Computed values

Crystal, Symmetry, System, Method, Remark, Substitution energy [eV]
Ga3Al4P4As3, R3m, "S substituting for P (site 2 of 4), 1 in 12", DFT-LDA, doubtful: it includes the strain energy of another functional's geometry, 0.18
BiGaO3, R-3, "N substituting for O, 1 in 24", HSE, doubtful: it relaxed to a cell whose proportions differ from the given one's by over 8%, 4.73
Al4CoRu3, P4/mmm, "substitutional nickel on the cobalt site (Ni_Co), 1 in 4", PET-OMat-S (machine-learned potential), -, -0.32
Al3In4Sb7, Imm2, "substitutional mercury on the indium site (Hg_In) (site 2 of 2), 1 in 8", PET-OMAD-S (machine-learned potential), -, 0.67
Ni5CuGe2, Pbam, "Al substituting for Ge, 1 in 8", GGA-PBEsol, -, -0.76
Zr4V2C3N3, P3m1, "Mo substituting for V (next to 6 N), 1 in 6", PET-OMat-S (machine-learned potential), -, 1.16
HgMg3S4, P-43m, "substitutional bismuth on the magnesium site (Bi_Mg), 1 in 12", AM05, doubtful: it includes the strain energy of another functional's geometry, 3.88
hafnium disilicide, C2/c, "substitutional nickel on the hafnium site (Ni_Hf), 1 in 10", HSE, -, 2.51
C2A, Ima2, "substitutional tantalum on the calcium site (Ta_Ca), 1 in 8", r2SCAN+D3(BJ)-ATM, -, 6.49
Mo5B2P, Fmmm, "Ga substituting for B, 1 in 8", rev-vdW-DF2, doubtful: it includes the strain energy of another functional's geometry, 2.32
Ir2Si, Pnma, "Ga substituting for Si, 1 in 8", MS1, doubtful: it includes the strain energy of another functional's geometry, 0.60
CuNiSr2Sb2, P-6m2, "substitutional iron on the nickel site (Fe_Ni), 1 in 4", vdW-DF2, doubtful: it includes the strain energy of another functional's geometry, 0.69
CaMg6Cu6, C2/m, "Fe substituting for Cu (site 2 of 2), 1 in 12", MACE-MPA-0 (machine-learned potential), -, 0.91
Sc6YN7, Immm, "substitutional oxygen on the nitrogen site (O_N) (site 4 of 4), 1 in 14", r2SCAN+D3(BJ), -, -3.07
A15 IrV3, -, "substitutional arsenic on the iridium site (As_Ir), 1 in 8", SevenNet-0 (machine-learned potential), -, 0.54
Sn3Si5Ge8, Pm, "substitutional boron on the silicon site (B_Si) (site 3 of 5), 1 in 10", GGA-PBEsol, -, 1.02